Computed values

r²SCAN+U gives Ba2Cu7(AsO4)6 (P-1) a highest zone-centre vibrational wavenumber excluding the longitudinal-optical (LO) shift of 887 cm⁻¹, a relative contribution of the strongest band to the total infrared intensity of 10 %, an integrated intensity of the strongest infrared band of 2180 km/mol per formula unit, a total integrated infrared absorption intensity per unit volume of 42.93 km/mol per Å³ and a strongest IR peak wavenumber of 768 cm⁻¹.
HSE06+D3 gives BiSb (R3m) a calculated electronic band gap of 0.00 eV.
HSE gives TiSn7O16 (Immm) a net spin moment of 0.00 μ_B/atom.
r²SCANh predicts that KCaSiO3(OH) (P21) has a high-frequency dielectric constant ε∞ of 2.61, a wavenumber of the lowest optical phonon at the Γ point of 93 cm⁻¹ and a max. Gamma-point phonon frequency (incl. LO/TO splitting) of 2863 cm⁻¹.
r²SCAN+rVV10 gives Ag2CdSiTeS3 (Cm) an incompressibility of 55 GPa.
r²SCAN gives U3Ni3Sn4 (I-43d) a calculated electronic band gap of 0.00 eV. Experiment gives it a band gap of 0 eV (Y3Au3Sb4 type, a metal, no gap).
r²SCAN predicts that ZnGaAsS (R3m) (temperature: 300) has a lattice thermal conductivity along the c axis at 300 K (BTE, r2SCAN) of 19.87 W m⁻¹ K⁻¹.
r²SCAN+rVV10 gives Bi(SeO3)Cl (P212121) a shear modulus μ of 21 GPa and an E-modulus of 50 GPa.
r²SCAN predicts that BaNi2F6 (Pnma) has a formation enthalpy of -2.89 eV/atom.
r²SCAN+rVV10 gives rocksalt BaO a calculated density of 6.06 g cm⁻³, an energy above the convex hull of competing phases of -513 meV/atom and a cohesive energy per atom of 5.37 eV/atom. In experiments on BaO (Fm-3m), the density is 6.02 g/cm³ (halite type) and the cohesive energy is 5.09 eV per atom.
r²SCAN+rVV10 gives kesterite-type Ag2ZnGeS4 a shear modulus μ of 16 GPa and an E-modulus of 45 GPa.
r²SCAN predicts that TaWB2 (Amm2) has a net spin moment of 0.00 μ_B/atom.
r²SCAN+rVV10 predicts that orthorhombic K3SbS4 has a max. principal κL (300 K, BTE, r2SCAN) of 0.48 W m⁻¹ K⁻¹ and an isotope effect P = κ_pure/κ_nat − 1 on the lattice thermal conductivity at 300 K in vdW-corrected r2SCAN of 0.64 %.
r²SCAN+rVV10 gives the (010) surface of Ga4Se3 (Pnnm) a VBM depth below vacuum of 5.02 eV.
r²SCAN, from the optical spectrum gives Ti5Os (C2/m) an intraband plasma frequency of 3.00 eV.
r²SCAN predicts that SmMn2O5 (Pbam) has an incompressibility of 178 GPa.